Calculated properties

formula; symmetry; method; Debye temperature ΘD from the average sound velocity [K]
Na3Ba3As2Bi; P-62m; PBEsol; 218.6
WCr5; P-1; PBEsol; 511.6